Calculated properties

With PBEsol+D3, we obtain for monoclinic ordered Mg0.5Zn0.5Cl2 (P2/m) an atomic volume of 20.8 Å³/atom.

Calculations on tetragonal Mn2PtPd5 (P4/mmm) with AM05 yield an atomic volume of 14.2 Å³/atom.

Calculations on tetragonal Mg2YCAs (P4mm) with r2SCAN meta-GGA yield an atomic volume of 18.7 Å³/atom.

Calculations on trigonal ScCu2GaO4 (P-3m1) (-0.8% [0001] uniaxial strain) with DFT (PBEsol) yield an energy relative to the unstrained structure of 0.887 meV/atom and an axial stress under uniaxial loading (tensile positive) of -2.887 GPa.

Calculations on trigonal HfSi2CGe2 (P3m1) with r2SCAN meta-GGA yield a density of states N(E) averaged over approximately E_F ± 0.2 eV of 0.368 states/eV per atom.

With DFT (PBE), we obtain for zinc-blende indium arsenide (F-43m) (biaxial ε_∥ = -1.6%, (001) plane) a density of 5.398 g/cm^3, an average nearest-neighbor distance ⟨d_NN⟩ of 2.667 angstrom, a minimum first-shell distance around As of 2.667 angstrom, a distance from As to its farthest first-shell neighbor of 2.667 angstrom and a strain along the (001) plane normal of 1.677 %. Measurements on unstrained InAs (F-43m) find a density of 5.68 g/cm³ (300 K).

With PBE+U, we obtain for monoclinic MoMn2BiO8 (C2/m) a lattice parameter a of 9.884 angstrom, a lattice parameter b of 8.569 angstrom, a c-axis length of 7.386 angstrom and a lattice parameter β (conventional cell) of 98.00 deg.

With MACE-MPA-0 (machine-learned potential), we obtain for orthorhombic Cd2Bi (Fmmm) (remark: doubtful: it relaxed to a cell whose proportions differ from the given one's by over 8%) an enthalpy of formation of 0.07 eV per atom.